DFT results

PBEsol ΔSCF on r²SCAN+rVV10 geometries gives a surface Al atom (bonded to 5 O, and to F of the adsorbate; 1.6 Å below the adsorbate-free surface's top heavy atom) beside reacted HF (split into F (on Al) and H (on O)) on hydroxylated α-Al2O3(1-102), with 4.1 terminal OH and 4.1 bridging OH per nm² (coverage 0.82 per nm²) (remark: its lab check passed, but had no case like this; other products may be lower) an Al 2p3/2 binding energy shift relative to the substrate peak of 0.38 eV.
HSE06 on r²SCAN geometries predicts that a Zn atom (bonded to 4 O at 1.93 to 2.08 Å) in amorphous In-Ga-Zn oxide (In:Ga:Zn = 2:1:3) (defect-free, quenched sample 7) (remark: such values missed their lab check; a learned potential made the glass) has a ⁶⁷Zn quadrupole coupling constant (C_Q) of 25.5 MHz.
DD-PBE0 on HSE06 geometries predicts that the Cuᵢ–Ca(Hf) center in monoclinic HfO₂ (+2 charge state, S = 1/2, symmetry close to C1) has a spin population summed over all Ca atoms of 0.01 electrons, a spin population summed over all Cu atoms of 0.00 electrons, a spin population summed over all Hf atoms of -0.03 electrons and a spin population summed over all O atoms of 1.03 electrons.
r²SCAN+rVV10 predicts that a single Mn adatom on Ir(110) (remark: this method missed its lab check on metal adatoms; the program warned about an electronic state; the slab's magnetism may be an artefact) has an E_ads (vs. isolated atom, negative = bound) of -4.699 eV.